DFT results

According to r2SCAN meta-GGA, an In atom (neighbours O at 2.02, 2.10, 2.10 and 2.16 Å; nearest metal In at 3.34 Å; 4.11 Å from the defect) at an O vacancy (charge +1; the missing O was bonded to 3 In and 1 Ga; nearest metals In at 1.6 Å, Ga at 2.0 Å, In at 2.5 Å, In at 2.7 Å and Zn at 3.3 Å) in amorphous InGaZnO_x (In/Ga/Zn molar ratio 3/2/1) (remark: not checked against measurements; a learned potential made the glass; it may ionize in a larger cell; this method's Ga and In couplings were 30 to 70% too small in two measured radicals; the isotropic part lacks core polarization; this form is never the stable one in HSE06) has an isotropic ¹¹⁵In hyperfine coupling of 494 MHz, a principal ¹¹⁵In hyperfine value (smallest in size) of 491 MHz, a principal ¹¹⁵In hyperfine value (middle in size) of 492 MHz and a principal ¹¹⁵In hyperfine value (largest in size) of 499 MHz. At the r²SCAN+rVV10 level, H-covered Al(100) at a coverage of 25.1 H atoms/nm², starting from the clean surface (simulation cell with a 1.27 nm² cross-section parallel to the surface) (remark: a rebuilt layer, which a real surface needn't reach) shows a mean Bader charge before the modification (lifted surface Al bonded to 5 H of the added atoms) of 0.00 e, a mean Bader charge after the modification (lifted surface Al bonded to 5 H of the added atoms) of 2.32 e, a mean length of the intact back bonds to Al before the modification (lifted surface Al bonded to 5 H of the added atoms) of 2.820 Å and a mean length of the intact back bonds to Al after the modification (lifted surface Al bonded to 5 H of the added atoms) of 3.087 Å.